DFT results

[r2SCAN with spin–orbit coupling + Boltzmann transport with a constant relaxation time] PdAsSe (P213, no. 198), crystal structure from r2SCAN (remark: the same calculation in r2SCAN missed its lab check on Hall coefficients for a constant mean free path; the mean Hall coefficient's sign depends on the scattering that is assumed): normal Hall coefficient at 295 K (low field, negative for n-type conduction) = -3.04 ×10⁻¹⁰ m³/C
[r2SCAN + Landauer transport] the fcc Cu(111) / 7.5 B atoms per nm² / fcc Cu(111) junction, listed from the bottom up, close-packed rows parallel, the two leads aligned (remark: this method missed its lab check on sharp joins of pure metals; an idealized interface): RA = 0.353 fΩ m², mean electron reflection probability = 28.3 %, areal Landauer conductance = 0.8004 ×10¹⁵ S/m²
[HISS] C (Fd-3m), Al on C's site, net spin 1 μB at charge 0 and 0 μB at charge -1 (remark: such values missed their lab check): photoluminescence linewidth at 0 K for recombination of a conduction-band electron with the defect in charge state 0 = 0.47 eV, 0 K emission peak width (FWHM) for capture of a VBM hole by the -1 charge state = 0.41 eV
[LAK with a full core hole on r2SCAN geometries] a-InGaZnO4 at a low density of 4.75 g/cm³, hydroxyl's O at interstitial H (charge +1) (remark: such values missed their lab check; a learned potential made the glass; some sites include a lasting rearrangement of the glass): arithmetic mean of the oxygen K-edge onsets of 16 sites (defined at 0.25 Mb, 1 eV spectral broadening, energy axis calibrated with the measured ZnO peak) = 533.13 eV, minimum O K-edge absorption onset over 16 sites (cross-section threshold 0.25 Mb, 1 eV broadening, calibrated to the measured ZnO peak) = 532.19 eV, onset energy E_onset of the O K absorption edge at 0.25 Mb (largest of 16 site values, 1 eV broadening, calibrated against the measured ZnO peak) = 534.00 eV, SD (1σ) of the O K-edge XANES onset energy over 16 sites = 0.46 eV, arithmetic mean of the oxygen K-edge onsets of the 3 sites whose bonding environment is 2 In (defined at 0.25 Mb, 1 eV spectral broadening, energy axis calibrated with the measured ZnO peak) = 532.66 eV, mean E_onset at the O K edge (3 sites bonded to 2 In + 1 Zn, threshold 0.25 Mb, broadening 1 eV, calibrated to expt. ZnO peak) = 532.99 eV
[rev-vdW-DF2//r2SCAN+rVV10] hydroxyl-terminated hexagonal La2O3(0001) with a surface OH density of 10.0 nm⁻², reaction O-H* + MoO2Cl2 → O-MoO2Cl* + HCl (first ligand exchange), lateral cell area of 1.20 nm² (remark: r2SCAN+rVV10 missed its lab check on barriers; a higher saddle may lie on the way; a lower path may exist; the saddle covers only a later part of the step; the saddle may be that of another motion): forward barrier from the beginning of the reaction path = 1.31 eV, apparent barrier referenced to separated reactants = -1.51 eV, reverse activation energy from an intermediate = 0.01 eV, E_a,overall incl. desorption (largest energy increase from any state to a later one) = 1.57 eV
[PBEsol] perovskite BaSnO3, (001) film at +3% biaxial strain, space group Fmmm (remark: not checked against measurements; its symmetry isn't settled): elastic strain energy relative to the stress-free state = 103.9 meV per formula unit, in-plane stress (σ_xx + σ_yy)/2 (tensile positive) = 7.5 GPa
[r2SCAN+rVV10] isolated slab with 6 metal-atom layers built from bulk ferroelectric Pca21 Hf0.5Zr0.5O2 in the (101) orientation, P_s along c, interleaved Hf and Zr atomic layers, H⁺(ads) on the negative surface and OH⁻(ads) on the positive, 1 each per 37 Å² cell (remark: not checked against measurements): mean nearest-neighbor cation–anion distance in cation layer 1 from the polarization's positive face = 2.076 Å, mean nearest-neighbor cation–anion distance in cation layer 2 from the polarization's positive face = 2.169 Å, mean nearest-neighbor cation–anion distance in cation layer 3 from the polarization's positive face = 2.151 Å, mean nearest-neighbor cation–anion distance in cation layer 4 from the polarization's positive face = 2.141 Å, mean nearest-neighbor cation–anion distance in cation layer 5 from the polarization's positive face = 2.134 Å, mean nearest-neighbor cation–anion distance in cation layer 6 from the polarization's positive face = 2.071 Å
[transition-state theory on optB88-vdW//r2SCAN+rVV10 (no better than guessing on published processes)] clean Ru(0001) surface versus an a-SiO2 surface with 4.1 OH groups per nm², initial uptake of tricarbonyl(trimethylenemethane)ruthenium after the inhibitor benzotriazole (100 Pa; a layer with a one-molecule gap in each cell wherever it stays), precursor supplied at 10 Pa (remark: r2SCAN+rVV10 missed its lab check on sticking probabilities; first steps on ideal surfaces, not a film's selectivity; one patch of a glass that a learned potential made; the limits are for a further step that takes 1 s or no time; the reference surface relaxed to a lower form; the slab has a lower form; this approach missed its lab check on selectivity; uptake on Ru(0001) may be too high; uptake on SiO2 may be too low): minimum log10 ratio of the uptake rate on Ru(0001) to that on SiO2 at 350 °C = 9.8, upper limit of log10(R_Ru(0001)/R_SiO2) for uptake at 350 °C = 11.3